DFT results

Calculations on a free pair of neutral manganese and yttrium atoms (lowest-energy state found, ratio of the interatomic potential to the unscreened nuclear repulsion) with scalar-relativistic r2SCAN (remark: not checked against measurements) yield a screening function at an interatomic distance of 2 Å of -5.9e-05 and a screening function at an interatomic distance of 2.2 Å of -0.000112. Calculations on the gas-phase reaction CoCp(CO)2 + Si(NH2)4 → Co(NHSi(NH2)3)(CO)2 + CpH (second reactant: a molecular model of an amino group; surface modeled: silicon nitride) with ωB97X-D3(BJ) yield a bond length r(Co–C) (reactant 1, reacting bond) of 2.06 Å, a Mayer bond index for the Co-C bond that reacts in the first reactant of 2.08, a Co Hirshfeld charge (first reactant) of 0.00 e, an internuclear distance of the reacting H–N bond in the second reactant of 1.01 Å and a Mayer bond order in reactant 2 of the H–N bond involved in the reaction of 0.95. With RPBE, we obtain for substitutional Al on the Ni sublattice paired with a single Ni vacancy in cubic nickel monoaluminide (NiAl) (space group No. 221) (remark: the same calculation in r2SCAN missed its lab check on diffusion in compounds) an effective formation energy at 300 °C and exact stoichiometry of 2.53 eV. With RPBE on rescaled r2SCAN geometries, we obtain for nitrogen trapped by the aluminum vacancy in cubic rhodium aluminide (RhAl) (space group No. 221) (N coordination: 4 Al + 1 Rh, one Rh atom shifted from Rh site to Al site) (remark: not checked against measurements) an interstitial N–vacancy binding energy without zero-point correction (positive = attractive) of 0.13 eV and a vacancy trap binding energy for the nitrogen interstitial (attraction positive, r2SCAN ZPVE included) of 0.13 eV. With transition-state theory with Eckart tunneling on r2SCAN-D4//ωB97X-D3(BJ), we obtain for the gas-phase addition of H2O to RuOF4 to form Ru(OH)2F4 (remark: not checked against measurements; spin-contaminated; needs a change of spin, so may be far slower; may be far slower at low pressure) a base-10 logarithm of the bimolecular rate constant in cm³ molecule⁻¹ s⁻¹ for the triplet path at 100 °C in the high-pressure limit of -23.1, a base-10 logarithm of the bimolecular rate constant in cm³ molecule⁻¹ s⁻¹ for the triplet path at 200 °C in the high-pressure limit of -20.8, a base-10 logarithm of the bimolecular rate constant in cm³ molecule⁻¹ s⁻¹ for the triplet path at 300 °C in the high-pressure limit of -19.3 and a base-10 logarithm of the bimolecular rate constant in cm³ molecule⁻¹ s⁻¹ for the triplet path at 400 °C in the high-pressure limit of -18.2. With PBEsol ΔSCF on r2SCAN+rVV10 geometries, we obtain for a Cl atom (bonded to 2 Hf of the surface) of reacted Cl2 (split into Cl (on O) and Cl (on Hf)) on clean (-111)-oriented monoclinic HfO2 surface (adsorbate coverage of 0.76 per nm²) (remark: its lab check passed, but had no case like this; other products may be lower) a binding energy E_b of the chlorine 2p3/2 level with respect to the vacuum level of the surface without adsorbates (calibrated to one measured line) of 203.51 eV. With RPBE//rev-vdW-DF2, we obtain for the reaction Co(tmeda)(CH3)Cl* → Co(tmeda)Cl* + CH3* on Al/Co-terminated CoAl(110) (tmeda: tetramethylethylenediamine) (remark: may include the slab's own magnetism) a forward activation barrier from the adsorbed reactant of 0.01 eV. Calculations on the aqueous Si(CH2SiH3)2F-CH2SiH3 + HF reaction (Si-C cleavage, SiC or SiCO cluster model) (1 M etchant, 3 more waters treated explicitly, associative channel) with r2SCAN-D4/SMD//B3LYP-D4 (remark: this method missed its lab check; in ωB97M-V/SMD it lies below a neighboring minimum, so is no barrier from that side) yield a Gibbs activation energy ΔG‡ of TS1 measured from the separate reactants (2 H transfers with formation of the Si-F bond, 25 °C) of 52.3 kJ/mol. Calculations on brookite TiO2 with 1 substitutional Sr_Ti and 1 V_O in 8 formula units (most favorable arrangement found, P1 symmetry, no external stress) with r2SCAN+rVV10 (remark: not checked against measurements; the brookite cell is partly reconstructed; the brookite cell's phonons weren't tested) yield an average bond length at the Ti sites of 1.906 Å, an effective number of neighbours coordinating titanium of 5, an average bond length at the Sr sites of 2.494 Å and an effective number of neighbours coordinating strontium of 6.7. Calculations on a substitutional phosphorus impurity at the zirconium site (PZr) in orthorhombic zirconia (ZrO2) (space group No. 29) with DD-RSH-CAM (remark: this method missed its lab check) yield a q_max (stable charge states) of 1 e and a lowest stable charge state of -1 e. Calculations on the reaction Ni* + pyridine(g) → Ni(py)* (py = pyridine) at the added Ni atom (originally bonded to 4 Cl) on NiCl2(10-14) + 1 NiCl2 unit (cell area 1.44 nm²) with HSE06-D3(BJ)//r2SCAN+rVV10 (remark: not checked against measurements) yield a ligand uptake energy (negative = exothermic) of -2.03 eV. With r2SCAN-D4//rev-vdW-DF2, we obtain for the sublimation 1/2 Cu2(C10H22N3)2(s) → CuC10H22N3(g) (C10H22N3 has SMILES CC(C)N=C([N-]C(C)C)NC(C)C) (C2/c molecular crystal with 2 formula units in the primitive unit cell) (remark: the same calculation in rev-vdW-DF2 missed its lab check on differences between like compounds) a static sublimation energy without vibrational contributions of 306.2 kJ/mol and a subl. enthalpy (298 K, ΔE_static − 2RT approximation) of 301.3 kJ/mol. Calculations on the saddle point of the gas-phase TiF4 + (CH3)3CNH2 → Ti((CH3)3CNH)F3 + HF protolysis step (via the spin-singlet route) with ωB97X-D3(BJ) yield a bond-forming H···F distance of 1.01 Å and a Mayer bond order between the bond-forming H and F atoms of 0.74. With ωB97X-D3(BJ), we obtain for the transition state of the gas-phase oxidative addition CuCl + H2O → CuH(OH)Cl (triplet path) a modulus of the imaginary frequency ω‡ of 1242 cm⁻¹, a sum of Hirshfeld charges on the atoms of the first reactant of 0.17 e and a fragment spin population of reactant 1 of 1.21. Calculations on perovskite-phase SrHfO3 with 2 yttrium substituted for strontium and 1 strontium vacancy for every 8 formula units (lowest-energy ordering sampled, stress-free Pm structure, pseudocubic axes labeled so that a ≤ b ≤ c) with DFT-LDA (remark: the same calculation in PBEsol on the r2SCAN+rVV10 structure missed its lab check) yield an a-axis high-frequency permittivity ε_∞ of 4.41, a high-frequency dielectric constant along b of 4.44 and an ε^∞_cc of 4.53. With r2SCAN on r2SCAN+rVV10 geometries, we obtain for one HF molecule in SiBCN glass (H atomic fraction 8%, model stoichiometry Si28B24N54C8H10) (min.-energy site, 1 cell, d(center–nearest atom) = 2.56 Å in pristine glass, min. contact d(H···N) = 1.70 Å) (remark: not checked against measurements; the glass is a bond-switching model; for the intact gas, which may also react with the glass) a ΔE_sol (free gas → dissolved state, negative if exothermic) of -0.60 eV. With ωB97M-V//ωB97X-D3(BJ), we obtain for the reactant complex of the gas-phase reaction WCl5 + Si(OH)(OSiH3)3 → W(OSi(OSiH3)3)Cl4 + HCl (doublet; second reactant: a molecular model of a lone silanol; surface modeled: silica) (remark: not checked against measurements; strong spin-orbit coupling is left out) a relative enthalpy at 298 K (vs. separated reactants) of -87.5 kJ/mol. With transition-state theory on optB88-vdW//r2SCAN+rVV10, we obtain for HfCl4 adsorbed on a-Si3N4 with 4.3 NH2/nm² and 4.3 NH/nm² (supercell area of 1.16 nm²) (remark: not checked against measurements; one patch of a glass that a learned potential made; the slab has a lower form) an Arrhenius E_des for intact molecular desorption at 250 °C of 1.91 eV, a decadic logarithm of the molecular desorption rate constant in s⁻¹ at 150 °C of -5.0, a decadic logarithm of the molecular desorption rate constant in s⁻¹ at 250 °C of -0.7, a decadic logarithm of the molecular desorption rate constant in s⁻¹ at 350 °C of 2.3 and a decadic logarithm of the molecular desorption rate constant in s⁻¹ at 450 °C of 4.4. Calculations on SiH2OC(CH3)(CHC(CH3)(O)) on Ru(0001) with rev-vdW-DF2 (remark: this method missed its lab check) yield a ΔE_f [CH4(g)/H2O(g)/SiH4(g)/H2(g) reference] of 1.44 eV. With ωB97M-V//ωB97X-D3(BJ), we obtain for gaseous Mo(CO)(NO) (name: carbonyl(nitrosyl)molybdenum) (remark: not checked against measurements; the double hybrid and the other functionals disagree; spin-contaminated; not a one-electron transition, so may not be a spectrum's first strong band) an anion VDE of 1.20 eV. Calculations on Ir cluster with 5 atoms on Co(0001) (lowest in energy among the heaped or upright isomers) with RPBE yield a shortest Ir-Ir bond length in the cluster of 2.50 Å, a distance to the nearest surface Co atom of 2.45 Å, a total Bader charge of the cluster of -0.95 e, a Σm_Hirshfeld over the cluster atoms (spin only) of 2.3 μB and an E_adh, frozen free-cluster reference (positive = bound) of 10.17 eV. Calculations on the gas-phase dissociative electron attachment e⁻ + ZrCl2(NMe2) → ZrCl2 + NMe2⁻ with B2GP-PLYP-D3(BJ)//ωB97X-D3(BJ) (remark: not checked against measurements) yield a thermochemical threshold at 0 K of 3.77 eV. Calculations on an O dangling bond with a single Hf back neighbor near the interface of an amorphous HfO2 film on monolayer WS2 (depth in a-HfO2 = 2.0 Å, relative to interface 1) with HSE06+D3(BJ) (remark: one site in one model; a metastable level; this method missed its lab check) yield a vertical level above valence band of monolayer WS2 (charge 0 to -1) of 1.85 eV, a relaxation energy after the vertical transition from charge 0 to -1 of 1.44 eV and a mass-weighted displacement ΔQ between charge states 0 and -1 of 5.4 amu^½ Å. With r2SCAN-D4//ωB97X-D3(BJ), we obtain for the gas-phase dissociative ionization e⁻ + MoOCl(NMe2) → MoOCl⁺ + NMe2 + 2 e⁻ (remark: not checked against measurements; a ground state's spin is unsure) a thermochemical threshold at 0 K of 11.62 eV. Calculations on a free pair of neutral indium and lead atoms (lowest-energy state found, with respect to the isolated atoms) with scalar-relativistic ωB97M-V (remark: not checked against measurements) yield a pair potential V(r) at r = 0.9 Å of 545.5 eV, a pair potential V(r) at r = 1 Å of 349.0 eV and a pair potential V(r) at r = 1.1 Å of 225.5 eV. With r2SCAN+rVV10, we obtain for the reaction GeH4(g) + H* → GeH3* + H2(g) (exchange with a surface group; the molecule's Ge atom gives one of its own H atoms to the leaving group, and takes the surface's) at a surface Si atom on H-covered Si(110) (1.25 nm² cell) a new Ge-Si bond length in the product of 2.39 Å and a new Ge-H bond length in the product of 1.52 Å. Calculations on the gas-phase reaction SnMe(NMe2)3 + H2O → Sn(NMe2)3(OH) + CH4 with CCSD(T)//PBE0-D3(BJ) (remark: not checked against measurements) yield a reaction enthalpy ΔH_r at T = 298 K of -42.4 kJ/mol. With r2SCAN meta-GGA, we obtain for a substitutional fluorine impurity at the oxygen site (FO) in sapphire (alumina) (net charge -1 e) an average partial charge from Bader analysis of 3 oxygen atoms 2.7 Å away from the defect center of -1.69 e, an average partial charge from Bader analysis of 2 oxygen atoms 2.8 Å away from the defect center of -1.69 e, a Bader effective charge of an individual Al atom at a distance of 2.9 Å from the defect center of 2.51 e, a Bader effective charge of an individual O atom at a distance of 3.2 Å from the defect center of -1.71 e, a Bader effective charge of an individual Al atom at a distance of 3.6 Å from the defect center of 2.51 e and a Bader effective charge of an individual O atom at a distance of 3.8 Å from the defect center of -1.66 e. Calculations on a Si atom (bonded to 1 O at 1.67 Å and 3 Si at 2.35 to 2.37 Å; 4.4 Å from the defect's centre; 0.6 Å into the Si from the interface) at interstitial H (charge -1; 4.5 Å into the Si from the interface) in a stack of SiO2/Si(110) with r2SCAN ΔSCF on HSE06 geometries (remark: atoms' shifts narrowly missed their lab check; one small model of the interface; the frozen core made Si's shifts 12% too large in test molecules) yield a Si 2p XPS chemical shift from the mean binding energy inside the defect-free silicon of 0.50 eV. With B3LYP-D4/C-PCM with no outer waters, we obtain for [CrO(O2)2(H2O)](aq) (roughly pentagonal pyramidal, singlet, ligand bound by 4 O; ligand, in any protonation state: peroxide) a shortest Cr–O bond distance to the ligand of 1.801 Å, a longest bond length from Cr to the ligand's O of 1.833 Å, a length of the terminal Cr–oxo bond of 1.537 Å and a length of the Cr–O(aqua) bond of 2.025 Å. Calculations on an intermediate along the RhCl(CO)2 + SiH2Cl2 → Rh(SiHCl2)(CO)2 + HCl silylation pathway in the gas phase (singlet, with only the breaking Rh–Cl and forming Rh–Si bonds present among the reacting bonds) with ωB97X-D3(BJ) yield an entropy relative to the separated reactants at 298 K and 1 bar of -167.4 J/(mol K), an additional inter-reactant Rh–H bond distance of 1.57 Å, a bond order (Mayer) of the additional Rh···H bonding interaction between the reactants of 0.75 and a sum of Hirshfeld charges on the atoms of the first reactant of 0.11 e. With scalar-relativistic CCSD(T), we obtain for a free pair of neutral oxygen and neon atoms (spin-polarized (unrestricted), lowest state found) (remark: unlike r2SCAN's) a N↑ − N↓ at 0.2 Å separation of 0.00 and a N↑ − N↓ at 0.45 Å separation of 2.